1. tetragonal FeSb2O6 (space group #136): DFT-HSE06 electron effective mass 0.30 m₀
2. RhSbTe (space group P213): DFT-r2SCAN electron effective mass 1.40 m₀
3. trigonal AlSnO3 (space group #162): DFT-r2SCAN electron effective mass 0.37 m₀
4. rhombohedral Rb3La3PaSe8 (space group #166): r2SCAN+rVV10 electron effective mass 1.90 m₀
5. monoclinic BaGeTe3 (space group #12): r2SCAN+rVV10 electron effective mass 0.57 m₀
6. Ba2YCu5S6 (space group C2/m): DFT-r2SCAN electron effective mass 0.74 m₀
7. hexagonal LiTaSeS (space group #186): DFT-r2SCAN electron effective mass 0.53 m₀
8. orthorhombic Ba3H5Br (space group #63): DFT-r2SCAN electron effective mass 0.63 m₀